Calculated properties

| crystal | symmetry | case | functional | remark | result |
|---|---|---|---|---|---|
| cesium thallium bromide (CsTlBr3) | Fm-3m | - | DFT-PBEsol | - | ΔEf -1.47 eV atom⁻¹ |
| K4OI2 | I4/mmm | +1% biaxial strain in the (100) plane | DFT-PBE | - | V/N 36.9 Å³ per atom |
| NdC3O6H3 | R3m | - | DFT-PBEsol | doubtful | near-Fermi-level density of states (DOS, window half-width ≈ 0.4 eV) 0.653 states/eV per atom |
| lithium hafnium oxide (Li8HfO6) | R-3 | +2.4% biaxial strain in the (0001) plane | DFT (r2SCAN) | - | me* 1.54 mₑ |
| ordered InP0.5As0.5 | P-4m2 | - | PET-MAD-S 1.6 (machine-learned potential) | - | ΔEf -0.37 eV atom⁻¹ |
| ordered CuIn0.5Al0.5Se2 | P-3m1 | - | DFT (r2SCAN) | - | hole conductivity effective mass (directional harmonic mean) 0.624 mₑ |
| SnSi4C5 | P3m1 | - | DFT-PBEsol | - | V/N 11.6 Å³ per atom |
| ordered Ge0.5Sn0.5O2 | P21/c | +1.6% biaxial strain in the (001) plane, other dimensions held | HSE06@PBE | - | calculated min. direct gap 2.143 eV |
| Zr3CN2 | P-3m1 | +1.5% biaxial strain in the (11-20) plane | DFT-PBEsol | - | near-Fermi-level density of states (DOS, window half-width ≈ 0.2 eV) 0.315 states/eV per atom; strain energy 8.486 meV/atom; average in-plane normal stress (+ tensile, − compressive) 7.438 GPa |
| Ge5C3 | P-43m | - | DFT (LDA) | - | bulk modulus B 147 GPa |
| Mo2SiGe3 | Pm | at 5 GPa | DFT-PBE | - | V/N 15.2 Å³ per atom |
| hafnium zirconium tantalum nitride (HfZr2Ta3N6) | Pmm2 | - | DFT-PBE | - | density 12.05 g cm⁻³; mean NN distance 2.229 Å; cell length a 3.179 Å; cell length b 4.487 Å; lattice parameter c 9.544 Å; average distance from the Zr site to its 6 nearest neighbors 2.258 Å |
| ordered Ge0.2Si0.8C | Cm | +3% biaxial strain in the (100) plane | DFT (r2SCAN) | - | longest Ge–neighbour distance in the first coordination sphere 1.980 Å; (100) out-of-plane strain -1.613 % |
| ordered Ge1.5Si1.5N4 | Cc | +3% biaxial strain in the (001) plane | HSE06@PBE | - | calculated E_gap 3.95 eV |
| TaNbSe5 | Amm2 | - | DFT-PBE | - | V/N 29.2 Å³ per atom |
| strontium hafnium titanium oxide (Sr3HfTi2O9) | P4/mmm | +2.4% uniaxial strain along [001] | DFT (r2SCAN) | - | average Poisson strain -0.486 % |